chromium zirconium titanium oxide (Cr₂Zr₂TiO₁₂) [Pbcn, #60]; r²SCAN, of the electrons alone, at long wavelengths; refractive index (RI) 1.930; linear birefringence 0.050
calcium magnesium sulfide (CaMgS₂) [Pmmn, #59]; r²SCAN, of the electrons alone, at long wavelengths; refractive index (RI) 2.189; linear birefringence 0.012
Ga4AlN5 [P-4m2]; r²SCAN, of the electrons alone, at long wavelengths; refractive index (RI) 2.278; linear birefringence 0.004
Lu3Sc2Ga3O12 [Ia-3d]; r²SCAN, of the electrons alone, at long wavelengths; refractive index (RI) 1.988; linear birefringence 0.000